Simulation summary

Q: What does hybrid DFT (HSE06) give for GaInSbAs (space group Pmm2, orthorhombic) (remark: doubtful: it includes the strain energy of another functional's geometry)?
A: The heat of formation is -0.29 eV/atom.